First-principles data

When a (11-20)-oriented surface of rhombohedral LiLuTe₂ in R-3m (10.5 Å film) is calculated with r2SCAN, the ionization energy is 4.94 eV. We ran LDA on lead at the gallium position (Pb_Ga) in tetragonal ordered In₀.₅Ga₀.₂₅Al₀.₂₅As in I-42m (1 in 5) (remark: doubtful: it includes the strain energy of another functional's geometry) and found that its substitution energy is 1.28 eV. When Hf5TiMo2N8 in P2/m is calculated with SOGGA (remark: doubtful: the cell and its end members may not have kept one structure), the energy of mixing from Ti3MoN4 and Hf3MoN4 in the R-3m structure is 5.150 meV/atom. When L1₂-ordered Pd₃Ag is calculated with SevenNet-0 (machine-learned potential), the formation energy is -0.01 eV per atom. We ran MACE-MPA-0 (machine-learned potential) on monoclinic Fe₁₆IrAu in C2/m and found that its formation energy is 0.04 eV per atom. When cubic NiAgAl₂ in Fm-3m is calculated with PET-OMat-S (machine-learned potential), the volume is 14.1 Å³ per atom. When monoclinic ordered Hf₁.₅Zr₀.₅SnS₂Se₄ in Cm is calculated with r2SCAN+D3(BJ), the hole mass (harmonic mean over directions) is 0.295 m_e and the energy of mixing from Hf2SnS2Se4 and Zr2SnS2Se4 in the P3m1 structure is 0.989 meV/atom. We ran r2SCAN+SOC on a neutral silicon antisite on the copper site (Si_Cu) in cubic BaCuSi in P2₁3 (24-atom cell, from the pure elements) (remark: doubtful: it includes the strain energy of another functional's geometry) and found that its formation energy is -0.15 eV. We ran PBEsol on molybdenum at the titanium position (Mo_Ti) in C49 TiSi₂ (10% Mo) and found that its density of states within about 0.4 eV of the Fermi level is 0.350 states/eV per atom. We ran r2SCAN on a neutral zirconium monovacancy (V_Zr) in cubic ZrIrCuAl in F-43m (32-atom cell) and found that its mean outward shift of the defect site's first shell of neighbours is -0.518 Å and its largest shift of a host atom is 1.103 Å. We ran PBEsol on a (111)-oriented surface of cubic Ta₂Co₆B in Fm-3m (8.5 Å film) and found that its density of states within about 0.2 eV of the Fermi level is 0.614 states/eV per atom, its spin polarisation near the Fermi level is -39.16 % and its largest spin moment on one atom is 0.403 μB. When hafnium at the scandium position (Hf_Sc) in orthorhombic NaScP₂S₆ in Fdd2 (1 in 4) is calculated with PBEsol, the net spin moment of the cell is 1 μB and the largest spin moment on one atom is 0.280 μB. When a (001)-oriented surface of orthorhombic IrAl₃ in Cmcm (4.2 Å film) is calculated with r2SCAN, the density of states within about 0.2 eV of the Fermi level is 0.540 states/eV per atom. We ran r2SCAN+D3(BJ) on a neutral calcium monovacancy (V_Ca) in monoclinic CaMgF₄ in C2/c (24-atom cell, from the pure elements) (remark: doubtful: it includes the strain energy of another functional's geometry) and found that its formation energy is 14.83 eV. We ran PBEsol on orthorhombic TaNbCo in Fmmm and found that its elastic Debye temperature is 341.2 K. We ran r2SCAN on a neutral Zr-on-Ge antisite in ZrNbGe2Sb2 in P4mm (24-atom cell, from the pure elements) and found that its formation energy is 1.81 eV.